- Zn₃SeS₂(13-3) slab (space group No. 9), terminated by Zn₃SeS₂ over Zn₃SeS₂, from the bulk band edges: r2SCAN meta-GGA E_vac − E_CBM 3.80 eV
- 4H-SiC, interstitial N atom neighboring a substitutional F impurity at the C site: HSE06 hybrid DFT (remark: F_C–N_i(+2) can rearrange into a lower defect; F_C–N_i can rearrange into a lower defect; shallow levels aren't counted) q_max (most positive stable charge) 2 e
- Pr(SO4)Cl (space group P21/c), (11-2) surface, ending in O over O, from the bulk band edges: HSE06 hybrid DFT (remark: 4f levels left out) valence band maximum below the vacuum level 8.86 eV
- Sc₅SiS₄(110) slab (space group No. 87), terminated by ScS over ScS and ScSi: r2SCAN meta-GGA work function Φ 2.69 eV
- double perovskite MoNiSr₂O₆ (space group No. 87), neutral vacant Sr site, Sr-rich: r²SCAN+U energy of formation 8.89 eV
- Hf₃Sr₄O₁₀(001) slab (space group No. 139), terminated by O over Sr: r2SCAN meta-GGA change in distance of the outermost O atoms from the slab midplane on relaxation -0.02 Å
- AgSbO₇Se₂ (space group No. 63): r²SCAN+rVV10 computed lowest direct energy gap with spin–orbit effects 2.15 eV
- AuLa₅Se₄(001) slab (space group No. 71), terminated by LaSe over LaSe, LaSe and LaAu and, on the other side, terminated by LaSe over LaAu: r²SCAN+rVV10 surface energy averaged over both terminations 1.08 J m-2, directionally averaged mean tensile surface stress f 0.8 N/m
- FeB₂O₄(010) slab (space group No. 2), terminated by O over B, from the bulk band edges: HSE06 hybrid DFT E_vac − E_CBM 2.58 eV
- Fe₂GdSi₂(103) slab (space group No. 139), terminated by Fe over Si: r2SCAN meta-GGA work function Φ 3.83 eV
- Bi₃SbTe₆ (space group No. 166), substitutional Br impurity at the Te site, site 3a at 0 0 0: r²SCAN+rVV10 with HSE06 band edges transition level ε(+1/0) measured from the VBM 0.71 eV, donor ionization energy (+1/0) 0.00 eV
- Cu₂BaSi(0001) slab (space group No. 166), terminated by a half-occupied layer of Ba over Cu: r2SCAN meta-GGA work function Φ 2.19 eV
- Hg₆Si₂O₇ (space group No. 12), substitutional Cl impurity at the O site, site 8j at 0.19 0.18 0.26: r²SCAN with HSE06 band edges ZPL position for hole capture by a center of charge -1 1.68 eV, lattice relaxation energy for hole capture by the -1 charge state 0.32 eV, avg. phonon energy (h⁺ capture at q = -1) 32 meV, classical hole capture barrier (q = -1) 1.45 eV, photoluminescence peak energy for radiative recombination of a valence-band hole with the defect in charge state -1 1.36 eV, luminescence band width at 300 K for capture of a hole by the defect with charge -1 0.32 eV
- orthorhombic Ta₃N₅, substitutional Zr impurity at the Ta site, site 4c at 0 0.2 0.25, in equilibrium with the phases into which the crystal would decompose: r²SCAN with HSE06 band edges defect formation energy at mid-gap 0.75 eV
- InCdAsS (space group No. 160), substitutional Sn impurity at the In site, in the growth that favours it most: r²SCAN+rVV10 with HSE06 band edges defect formation energy at mid-gap -0.18 eV
- ZnₓMg₁₋ₓGeP₂ (x = 0.375) (space group No. 122), random mixed crystal: r2SCAN meta-GGA average volume per atom 21.2 Å3/atom
- B₂CS(102) slab (space group No. 122), terminated by B over B₂C₂S₂: r2SCAN meta-GGA change in distance of the outermost B atoms from the slab midplane on relaxation -0.33 Å
- InGaZnO4 (space group P2/m), vacancy of O next to interstitial H, an ordered alloy: r2SCAN meta-GGA metastable transition level ε(+2/+1) measured from the VBM 0.04 eV
- PdNi₈(110) slab (space group No. 139), terminated by Ni₂Pd over 3 Ni and, on the other side, terminated by 3 Ni over 3 Ni: r2SCAN meta-GGA surface energy averaged over both terminations 2.26 J m-2, directionally averaged mean tensile surface stress f 2.3 N/m
- fluoborite (Mg₃BO₃F₃), antisite O on the F sublattice: r²SCAN with HSE06 band edges (remark: further charges may be stable) number of unpaired electrons per defect of charge 0 1, number of unpaired electrons per defect of charge -1 0.00
- CH₃CoNa₃O₇P₂(100) slab (space group No. 11), terminated by O (out of PO) over 2 H, C, P (out of PO) and Na, from the bulk band edges: HSE06 hybrid DFT valence band maximum below the vacuum level 6.28 eV
- LaCaPS(10-17) slab (space group No. 160), terminated by a half-occupied layer of S over La and, on the other side, terminated by a half-occupied layer of S over Ca: r²SCAN+rVV10 surface energy averaged over both terminations 0.94 J m-2, directionally averaged mean tensile surface stress f 0.4 N/m
- Ru₂YP₂(001) slab (space group No. 139), terminated by a half-occupied layer of Y over P: r2SCAN meta-GGA change in distance of the outermost Y atoms from the slab midplane on relaxation -0.29 Å
- Zr(HPO₄)₂·H₂O (space group No. 14), vacant H site, site 4e at 0.31 0.72 0.83, in the growth that favours it most: r²SCAN+rVV10 with HSE06 band edges (remark: further charges may be stable; The perfect crystal gains by a distortion that a defect or a carrier set off in another calculation, so it is probably unstable at 0 K, and these numbers are for the undistorted form) E_f(q = 0, EF = E_VBM) 1.01 eV, E_f(q = -1, EF = E_VBM) 3.67 eV